Simulation summary

Ga6TeSe5, two-dimensional structure; DFT-PBEsol (remark: doubtful: the cell and its end members may not have kept one structure); mixing enthalpy ΔH_mix with respect to GaSe and GaTe in the same 2D structure 5.528 meV atom⁻¹
Ga6Te5Se, two-dimensional structure; PET-OMAD-S+D3(BJ) (machine-learned potential) (remark: doubtful: the cell and its end members may not have kept one structure); mixing enthalpy ΔH_mix with respect to GaSe and GaTe in the same 2D structure 4.689 meV atom⁻¹